Simulation summary

crystal & symmetry & functional & result \\
\hline
BaGa₂Sn₂ & I4/mmm, no. 139 & r2SCAN & colour CIELAB (L*) 82; colour CIELAB (a*) 0.00; colour CIELAB (b*) -2; colour CIELAB (C*) 2 \\
Ba2AuIn7 & P4mm & r2SCAN & resistivity times mean free path along worst axis 41.6 ×10⁻¹⁶ Ω m² \\